Computed values

formula; system; functional; remark; ligand uptake energy (negative = exothermic) [eV]
fluorinated β-Ga2O3(010), θ(F) = 11.6 nm⁻²; reaction Ga(OH)2* + F* + H2O(g) → Ga(OH)3* + HF(g) at a top Ga atom (originally bonded to 3 F and 2 O), surface area of 1.37 nm² per cell; r2SCAN+rVV10; "not checked against measurements; a state may be metastable; the surface is metastable, as it has a lower form"; 0.15
non-crystalline ZrF4; reaction Zr(hfac)* + F* + Hhfac(g) → Zr(hfac)2* + HF(g) at a top Zr atom (originally bonded to 6 F), surface area of 1.39 nm² per cell; rev-vdW-DF2//r2SCAN+rVV10; "not checked against measurements; crowded by its periodic images; one site of one small amorphous model"; -0.18
(0001) LaF3 surface; reaction La(OCH3)* + F* + Si(CH3)3(OCH3)(g) → La(OCH3)2* + SiF(CH3)3(g) at a top La atom (originally bonded to 9 F), surface area of 1.33 nm² per cell; HSE06-D3(BJ)//r2SCAN+rVV10; not checked against measurements; -0.06
chlorinated monoclinic HfO2(-111), with 9.2 Cl per nm²; reaction Hf(tfac)* + Cl* + Htfac(g) → Hf(tfac)2* + HCl(g) (tfac = trifluoroacetylacetonate) at a top Hf atom (originally bonded to 4 O and 3 Cl), 1.31 nm² cell; ωB97M-V//r2SCAN+rVV10; "not checked against measurements; includes the strain of a crowded layer; may include a rearrangement of the surface"; -0.68
NiCl2(10-14) with one added NiCl2 unit; reaction Ni* + CO(g) → Ni(CO)* at the added Ni atom (originally bonded to 4 Cl), surface area of 1.44 nm² per cell; r2SCAN+rVV10; "not checked against measurements; another spin state is close in energy"; -1.18
fluorinated α-Al2O3(0001), with 15.3 F per nm²; reaction AlI* + F* + HI(g) → AlI2* + HF(g) at a top Al atom (originally bonded to 3 O and 3 F), 1.37 nm² cell; HSE06-D3(BJ)//r2SCAN+rVV10; not checked against measurements; 1.78
(110) MgF2 surface; reaction Mg* + F* + SiI4(g) → MgI* + SiFI3(g) at a top Mg atom (originally bonded to 5 F), surface area of 1.58 nm² per cell; rev-vdW-DF2//r2SCAN+rVV10; not checked against measurements; 0.14
amorphous AlF3; reaction AlH2* + F* + H2(g) → AlH3* + HF(g) at a top Al atom (originally bonded to 5 F), 1.39 nm² cell; rev-vdW-DF2//r2SCAN+rVV10; "not checked against measurements; a state may be metastable; one site of one small amorphous model"; 2.14
PbF2(111) in the β phase; reaction Pb* + F* + Hhfac(g) → Pb(hfac)* + HF(g) at a top Pb atom (originally bonded to 7 F), surface area of 1.35 nm² per cell; r2SCAN+rVV10; not checked against measurements; -0.63
bare rutile SnO2(110); reaction Sn(CH3COO)2* + CH3COOH(g) → Sn(CH3COO)3* + H* (on O) at a top Sn atom (originally bonded to 5 O), 1.29 nm² cell; RPBE//r2SCAN+rVV10; "not checked against measurements; a state may be metastable; sensitive to the slab's thickness"; 0.07
ScF3(100) (6-fold coordinated site); reaction ScI* + F* + SiI4(g) → ScI2* + SiFI3(g) at a top Sc atom (originally bonded to 6 F), surface area of 1.62 nm² per cell; RPBE//r2SCAN+rVV10; not checked against measurements; -0.21
HfF4(100) with one added HfF4 unit; reaction Hf(hfac)* + F* + Hhfac(g) → Hf(hfac)2* + HF(g) at the added Hf atom (originally bonded to 6 F), surface area of 1.52 nm² per cell; ωB97M-V//r2SCAN+rVV10; not checked against measurements; -0.67
HfF4(100); reaction Hf* + F* + H2(g) → HfH* + HF(g) at a top Hf atom (originally bonded to 6 F), 1.52 nm² cell; RPBE//r2SCAN+rVV10; not checked against measurements; 1.94
(111) SrF2 surface; reaction Sr(CH3)* + F* + CH4(g) → Sr(CH3)2* + HF(g) at a top Sr atom (originally bonded to 7 F), surface area of 1.29 nm² per cell; ωB97M-V//r2SCAN+rVV10; not checked against measurements; 3.14
fluorinated wurtzite ZnO(10-10), with 11.9 F per nm²; reaction Zn* + F* + NH3(g) → Zn(NH2)* + HF(g) at a top Zn atom (originally bonded to 4 F and 1 O), 1.34 nm² cell; RPBE//r2SCAN+rVV10; "not checked against measurements; the surface is metastable, as it has a lower form"; 0.02
fluorinated monoclinic ZrO2(-111) surface at a F coverage of 18.0 nm⁻²; reaction ZrBr* + F* + HBr(g) → ZrBr2* + HF(g) at a top Zr atom (originally bonded to already come out onto the surface, 6.4 Å from its site, and has 6 F), with surface reconstruction, 1.33 nm² surface cell; rev-vdW-DF2//r2SCAN+rVV10; "not checked against measurements; a state may be metastable; the surface has many rebuilt forms, and lower ones may exist; the surface is metastable, as it has a lower form"; 0.27
amorphous SiO2 with 4.1 F per nm²; reaction Si* + F* + Si(CH3)3(OCH3)(g) → Si(OCH3)* + SiF(CH3)3(g) at a top Si atom (originally bonded to 3 O and 1 F), 1.45 nm² cell; rev-vdW-DF2//r2SCAN+rVV10; "not checked against measurements; one patch of a glass that a learned potential made"; -0.23
non-crystalline HfOF2; reaction Hf* + F* + HCl(g) → HfCl* + HF(g) at a top Hf atom (originally bonded to 6 F), surface area of 1.39 nm² per cell; HSE06-D3(BJ)//r2SCAN+rVV10; "not checked against measurements; one site of one small amorphous model"; 0.17
fluorinated bixbyite In2O3(111), F areal density 3.4 × 10¹⁴ cm⁻²; reaction In* + F* + SiI4(g) → InI* + SiFI3(g) at a top In atom (originally bonded to 3 O and 3 F), surface area of 1.78 nm² per cell; r2SCAN+rVV10; not checked against measurements; -1.20
YF3(010); reaction Y(NMe2)2* + F* + Ga(NMe2)3(g) → Y(NMe2)3* + GaF(NMe2)2(g) at a top Y atom (originally bonded to 8 F), 1.66 nm² cell; r2SCAN+rVV10; "not checked against measurements; a state may be metastable"; 2.66
fluorinated anatase TiO2(101) surface bearing 10.3 F per nm²; reaction Ti(acac)* + F* + Sn(acac)2(g) → Ti(acac)2* + SnF(acac)(g) at a top Ti atom (originally bonded to 4 O and 2 F), surface area of 1.16 nm² per cell; r2SCAN+rVV10; "not checked against measurements; crowded by its periodic images"; 0.03
(10-14) MgCl2 surface; reaction MgI* + Cl* + HI(g) → MgI2* + HCl(g) at a top Mg atom (originally bonded to 5 Cl), surface area of 1.56 nm² per cell; r2SCAN+rVV10; not checked against measurements; 0.17
fluorinated monoclinic ZrO2(-111) surface at a F coverage of 18.0 nm⁻²; reaction Zr* + F* + Ga(NMe2)3(g) → Zr(NMe2)* + GaF(NMe2)2(g) at a top Zr atom (originally bonded to already come out onto the surface, 6.4 Å from its site, and has 6 F), with surface reconstruction, 1.33 nm² surface cell; HSE06-D3(BJ)//r2SCAN+rVV10; "not checked against measurements; includes a rearrangement of the surface; the surface has many rebuilt forms, and lower ones may exist; the surface is metastable, as it has a lower form"; 0.03
δ-phase ZnCl2(100); reaction Zn* + PMe3(g) → Zn(PMe3)* at a top Zn atom (originally bonded to 4 Cl), surface area of 1.82 nm² per cell; r2SCAN+rVV10; not checked against measurements; -1.11